DFT results

Crystal, System, Functional, Remark, Result
bare TiN(100) surface, "N atom (bonded to 3 F, and to Ti of the surface) of intact adsorbed NF3, coverage 0.86 × 10¹⁴ cm⁻²", r2SCAN ΔSCF on r2SCAN+rVV10 geometries, "not checked against measurements; at best metastable, as a reacted form is lower", "work-function-corrected N 1s binding energy shift vs. N with 3 bonded F neighbours in NF3 vapour (Φ of the adsorbate-free surface added) -6.35 eV; initial-state N 1s CLS vs N bonded to 3 F in NF3(g), after adding Φ of the adsorbate-free surface 0.31 eV; screening contribution ΔE_scr to the N 1s XPS shift from N with 3 F nearest neighbours in NF3 vapour, after adding the surface's pre-adsorption work function -6.66 eV"
a-In–Ga–Zn–O with cation ratio In:Ga:Zn = 2:1:1, "O atom (bonded to 3 In and 1 Ga at 1.91 to 2.22 Å), defect-free, melt-quenched sample 4", HSE06 on r2SCAN geometries, such values missed their lab check; a learned potential made the glass, NQCC C_Q for ¹⁷O 3.81 MHz
"hydroxylated (-111) surface of monoclinic HfO2, bearing 2.3 terminal and 2.3 bridging OH groups per square nanometre", "reaction OH* + MeSO3H → O3SMe* + H2O (surface group's replacement), slab model with a 1.31 nm² lateral cell", HSE06-D3(BJ)//r2SCAN+rVV10, not checked against measurements; a more strongly bound state lies off this path, "pre-reaction adsorption energy, negative when bound -0.99 eV"
bare Ru(0001) slab, "reaction AlMe3 → C3H8Al* + H* (by C-H scission; AlMe3 = trimethylaluminium) at a full inhibitor layer of bis(dimethylamino)dimethylsilane (bound by SiMe2(NMe2)2 → SiC6H17N2* + ½ H2; 1.9 per nm²), surface cell area 1.57 nm², p = 10 Pa", transition-state theory on rev-vdW-DF2//r2SCAN+rVV10, "not checked against measurements; an unconfirmed saddle; other bonds change too; the inhibitors move aside, over an unknown barrier; with estimated vibrations", kB T² d ln k/dT for the reaction from the adsorbed state at 250 °C 0.38 eV; log10 of the rate constant from the adsorbed state in s⁻¹ at 250 °C 9.4; log10 of the back-reaction rate constant in s⁻¹ at 250 °C 6.4; log10 of the reactive sticking probability at 250 °C -0.2
a-In–Ga–Zn–O with cation ratio In:Ga:Zn = 1:4:1, "O atom (bonded to 2 In and 2 Ga; 2.49 Å from the defect) at an O vacancy holding one H (charge -1; as H on metal; the missing O was bonded to 1 In and 2 Ga; nearest metals Ga at 1.4 Å, In at 1.9 Å, Ga at 2.1 Å, In at 3.4 Å and Ga at 3.5 Å)", r2SCAN meta-GGA, "not checked against measurements; a learned potential made the glass; metals trap two of the electrons, and in HSE06 such forms are almost never as stable as charge +1; without the cell's charged background, about 0.2 eV higher per unit of positive charge; with the core hole its sign may differ", "initial-state O 1s core-level binding energy shift relative to the O average in the defect-free film -0.22 eV; O 1s binding energy shift in the initial-state approximation, relative to the same atom without the defect -0.09 eV"
a-In–Ga–Zn–O with cation ratio In:Ga:Zn = 4:1:1, "O atom (bonded to 4 In at 2.10 to 2.40 Å), defect-free, melt-quenched sample 3", r2SCAN with semicore states, "such values missed their lab check; a learned potential made the glass; the sign means little, as η is near 1", NQCC C_Q for ¹⁷O -2.92 MHz
BH2OC(CH3)(CHC(CH3)(O)) on Rh(211), -, rev-vdW-DF2, "this method missed its lab check; some starts fell apart, so it may be short-lived", "adsorption energy E_ads (negative = bound) -2.59 eV; reaction energy of formation from gaseous BH3, H2O, CH4 and H2 0.97 eV"
pair of neutral Y and Cd atoms in vacuum, "lowest-energy state found, with respect to the isolated atoms", scalar-relativistic Hartree-Fock, not checked against measurements, interaction potential at an internuclear distance of 2.2 Å 3.652 eV; interaction potential at an internuclear distance of 2.4 Å 2.053 eV; interaction potential at an internuclear distance of 2.6 Å 1.234 eV; interaction potential at an internuclear distance of 2.8 Å 0.811 eV; interaction potential at an internuclear distance of 3 Å 0.493 eV
the gas-phase dissociative ionization e⁻ + HfCp(OMe) → HfCp + OCH3⁺ (rearranged) + 2 e⁻, -, r2SCAN-D4//ωB97X-D3(BJ), not checked against measurements, thermodynamic threshold (T = 0 K) 12.59 eV
"dimerized Si(100) slab (2×1 reconstruction, one terminal H per dimer atom)", "band of the Si-H stretch of SiH bonded to three Si (2 modes per cell) at the reacting site after the step Si-H* + Hf(NEtMe)4 → Si-Hf(NEtMe)3* + HNEtMe, computational cell 1.2 nm² in area", rev-vdW-DF2, the product may have lower forms, intensity-weighted centroid of the harmonic frequencies 2057 cm-1
pair of neutral Cr and Te atoms in vacuum, "lowest-energy state found, zero impact parameter, as a function of c.m. collision energy", scalar-relativistic CCSD(T), not checked against measurements, distance of closest approach at 1 eV 1.922 Å; distance of closest approach at 3 eV 1.831 Å; distance of closest approach at 10 eV 1.648 Å; distance of closest approach at 30 eV 1.411 Å; distance of closest approach at 100 eV 1.129 Å
the reaction Co(iPr-amd)2* + H* → Co(iPr-amd)* + HiPr-amd* on Co(0001), "HiPr-amd: N,N'-diisopropylacetamidine, iPr-amd: N,N'-diisopropylacetamidinate", harmonic transition-state theory on RPBE//rev-vdW-DF2, "the saddle is only one stage's, and another may be higher; the barrier may be far too high, as the path may not begin at the reactant's lowest pose; DFT didn't follow the whole path", "log₁₀(k1/s⁻¹), forward step, per site with θ = 1 for each adsorbed reactant, T = 200 °C -23.7; log₁₀(k1/s⁻¹), forward step, per site with θ = 1 for each adsorbed reactant, T = 300 °C -17.7; log₁₀(k1/s⁻¹), forward step, per site with θ = 1 for each adsorbed reactant, T = 400 °C -13.4; log10 of the reverse reaction rate per site in s⁻¹ at unit coverages and 300 °C -17.9"
the reaction SiF2N(CH3)2* → N(CH3)2* + SiF2* on Si-terminated C54-TiSi2(111), -, optB88-vdW//rev-vdW-DF2, not checked against measurements, ΔE of reaction with adsorbates at infinite separation 0.60 eV
HfF4(100), "reaction Hf* + PEt3(g) → Hf(PEt3)* at a top Hf atom (originally bonded to 6 F), 1.52 nm² cell", ωB97M-V//r2SCAN+rVV10, not checked against measurements, reaction energy ΔE for taking up the ligand -2.00 eV
β-ZrF4(100) with one ZrF4 adunit, "added Zr atom (originally bonded to 6 F) carrying 1 CH3 (the surface has 1 F fewer), periodic surface cell, 1.54 nm² in area", r2SCAN+rVV10, -, atoms-in-molecules (AIM) Bader charge of Zr 2.68 e; total ligand charge from Bader analysis -0.43 e; Δz of the Zr atom (positive outward) -0.01 Å; length of the shortest bond between Zr and a surface atom 2.06 Å; number of unbroken bonds between the Zr atom and the surface 4
bare Mo(110), "MoO2Br2 adsorbed on a full inhibitor layer of aniline (bound by aniline → C6H6N* + ½ H2; 2.6 per nm²), less one molecule per cell,, 1.54 nm² cell", r2SCAN+rVV10, -, "shortest oxygen–molybdenum distance, from the molecule to the surface 2.07 Å; interatomic distance of the closest molecule–surface molybdenum–molybdenum pair 2.49 Å; height of the precursor Mo atom above the topmost heavy atom of the undisturbed layer -0.4 Å; net QTAIM (Bader) charge of the adsorbed species -2.49 e"
SiHBr(a) → SiH(a) + Br(a) on the Si-terminated (10-12) face of NbSi2, -, rev-vdW-DF2, not checked against measurements, ΔE of reaction with adsorbates at infinite separation -0.63 eV
α-cristobalite SiO2(101) with 4.9 single silanols per nm², "Nb atom (bonded to 5 O, and to O of the surface) of intact adsorbed Nb(OEt)5, coverage 0.61 per nm²", HSE06 ΔSCF on r2SCAN+rVV10 geometries, not checked against measurements; less sure for a transition metal in a compound, core-level Nb 3d5/2 binding-energy shift (relative to Nb bonded to 5 O in gaseous Nb(OEt)5) 0.09 eV
AbA BaB AbA BaB AbA stacking polytype of 5-layer WSe2, "atomic planes listed from the bottom, A/B/C for anions and a/b/c for cations", HSE06 on r2SCAN+rVV10 geometries, not checked against measurements, change in average atomic-site electrostatic potential from layer 1 to layer 2 (numbered from the bottom up) 7.5 mV; change in average atomic-site electrostatic potential from layer 2 to layer 3 (numbered from the bottom up) 0.1 mV; change in average atomic-site electrostatic potential from layer 3 to layer 4 (numbered from the bottom up) -0.1 mV; change in average atomic-site electrostatic potential from layer 4 to layer 5 (numbered from the bottom up) -7.5 mV
Mg-substituted perovskite SrTiO3 (1 Mg on Sr sites per 4 formula units), "stress-free, space group Pm, pseudocubic axes a ≤ b ≤ c", r2SCAN+rVV10, "not checked against measurements; the cell is polar, so this may be a frozen ferroelectric's response; omits the quantum motion that keeps real SrTiO3 non-polar; includes local shifts around the defects", ionic polarization calculated from formal charges 44.1 μC/cm2
"Sn(NMe2)4 adsorbed on Ge(100)-(2×1), with one Cl on each dimer atom", "non-dissociative adsorption, θ = 0.78 nm⁻²", r2SCAN+rVV10, "the gap nearly closes, so it's sensitive to the cell and method; at best metastable, as a reacted form is lower in r2SCAN+rVV10", shortest adsorbate-surface N(ads)···Cl(surf) contact (non-bonded) 2.86 Å; largest-magnitude change in Sn-N bond length on adsorption (signed) 0.015 Å; largest-magnitude change in C-H bond length on adsorption (signed) 0.011 Å
nickel atom replacing hafnium in a free-standing 1T-HfS2 monolayer, -, HSE06 hybrid DFT, such values missed their lab check, (1+/0) thermodynamic transition level above the valence band edge 0.24 eV; (1+/0) thermodynamic transition level below the conduction band edge 1.94 eV; ε(+1/0) − E_vac -6.81 eV; (0/1−) thermodynamic transition level above the valence band edge 0.83 eV; (0/1−) thermodynamic transition level below the conduction band edge 1.36 eV; ε(0/-1) − E_vac -6.23 eV
intermediate in the aqueous cleavage of the Si-O bond of Si(OSi(OH)3)2F-OSi(OH)3 (a cluster model of SiO2) by HF with H3O⁺, "3 further explicit waters, etchant at 1 mol/L, its parts already together, associative path; at this point: adduct", ωB97M-V/SMD//B3LYP-D4, -, Wiberg index of the scissile Si–O bond to the leaving group 0.66; partial charge on the central Si from IAO population analysis 1.98 e; q_IAO(leaving O) -1.02 e
"H_i defect in amorphous In-Ga-Zn oxide, cation ratio In:Ga:Zn = 1:1:2", "Fermi level at the conduction band edge, relative to ½H2", DD-PBE0, a learned potential made the glass; not checked against measurements, "root-mean-square deviation of the formation energy from its site average, charge +1 0.23 eV; std. dev. of ΔEf among defect sites (charge state -1, only hydride sites kept at -1) 0.29 eV"